r²SCAN shifted to the HSE06 gap predicts that Li₂CaHfSe₄ (P2/m, No. 10) has a static refractive index n(0) of 2.58, an electronic contribution to the dielectric constant of 6.68, a refractive index at 589 nm of 2.81, an optical anisotropy Δn in the long-wavelength limit of 0.190, a birefringence at 589 nm of 0.265 and an energy at which direct absorption first reaches 1 per micrometre of 1.74 eV.
r²SCAN+rVV10 shifted to the HSE06 gap gives Ba₅Sb₃F (I4/mcm, No. 140) a static refractive index n(0) of 2.97, an electronic contribution to the dielectric constant of 8.84, a refractive index at 589 nm of 3.47, an optical anisotropy Δn in the long-wavelength limit of 0.132, a birefringence at 589 nm of 0.239 and an energy at which direct absorption first reaches 1 per micrometre of 1.31 eV.
r²SCAN shifted to the HSE06 gap gives Y₆ZnSi₂S₁₄ (P3, No. 143) a static refractive index n(0) of 2.53, an electronic contribution to the dielectric constant of 6.40, a refractive index at 589 nm of 2.67, an optical anisotropy Δn in the long-wavelength limit of 0.001, a birefringence at 589 nm of 0.002 and a νd of 15.
r²SCAN+rVV10 shifted to the HSE06 gap gives Rb₂Tl₂PbBr₆ (C2/m, No. 12) a static refractive index n(0) of 1.95, an electronic contribution to the dielectric constant of 3.81, a refractive index at 589 nm of 2.04, an optical anisotropy Δn in the long-wavelength limit of 0.044, a birefringence at 589 nm of 0.065 and a νd of 15.
r²SCAN+rVV10 shifted to the HSE06 gap predicts that CsLi2(NH2)3 (Cmcm) has a static refractive index n(0) of 1.66, an electronic contribution to the dielectric constant of 2.76, a refractive index at 589 nm of 1.69, an optical anisotropy Δn in the long-wavelength limit of 0.052, a birefringence at 589 nm of 0.072 and a νd of 32.
r²SCAN+rVV10 shifted to the HSE06 gap gives C₁₆H₁₅BrN₂O₂ (Cc, No. 9) a static refractive index n(0) of 1.93, an electronic contribution to the dielectric constant of 3.72, a refractive index at 589 nm of 2.39, an optical anisotropy Δn in the long-wavelength limit of 0.572, a birefringence at 589 nm of 1.514 and an energy at which direct absorption first reaches 1 per micrometre of 2.13 eV.
r²SCAN+rVV10 shifted to the HSE06 gap predicts that K₄NaCuO₂Se (P4/mmm, No. 123) has a static refractive index n(0) of 1.76, an electronic contribution to the dielectric constant of 3.10, a refractive index at 589 nm of 1.83, an optical anisotropy Δn in the long-wavelength limit of 0.024, a birefringence at 589 nm of 0.033 and an energy at which direct absorption first reaches 1 per micrometre of 3.15 eV.
r²SCAN shifted to the HSE06 gap predicts that CaAl₂P₂ (P6₃/mmc, No. 194) has a static refractive index n(0) of 2.97, an electronic contribution to the dielectric constant of 8.80, a refractive index at 589 nm of 3.36, an optical anisotropy Δn in the long-wavelength limit of 0.083, a birefringence at 589 nm of 0.290 and an energy at which direct absorption first reaches 1 per micrometre of 2.49 eV.
r²SCAN shifted to the HSE06 gap gives Ba₂Ti₃O₈ (C2/m, No. 12) a static refractive index n(0) of 2.06, an electronic contribution to the dielectric constant of 4.25, a refractive index at 589 nm of 2.12, an optical anisotropy Δn in the long-wavelength limit of 0.113, a birefringence at 589 nm of 0.128 and a νd of 26.
r²SCAN+rVV10 shifted to the HSE06 gap predicts that C₁₇H₁₅ClO₂S (P-1, No. 2) has a static refractive index n(0) of 1.80, an electronic contribution to the dielectric constant of 3.23, a refractive index at 589 nm of 1.85, an optical anisotropy Δn in the long-wavelength limit of 0.168, a birefringence at 589 nm of 0.192 and a νd of 21.
r²SCAN+U shifted to the HSE06 gap gives ScTiV₂O₆ (R3, No. 146) a static refractive index n(0) of 2.70, an electronic contribution to the dielectric constant of 7.31, a refractive index at 589 nm of 3.22, an optical anisotropy Δn in the long-wavelength limit of 0.173, a birefringence at 589 nm of 0.812 and an energy at which direct absorption first reaches 1 per micrometre of 1.47 eV.
r²SCAN+U shifted to the HSE06 gap gives Ra₂TiTaO₆ (I4/mmm, No. 139) a static refractive index n(0) of 2.18, an electronic contribution to the dielectric constant of 4.74, a refractive index at 589 nm of 2.26, an optical anisotropy Δn in the long-wavelength limit of 0.027, a birefringence at 589 nm of 0.053 and an energy at which direct absorption first reaches 1 per micrometre of 3.45 eV.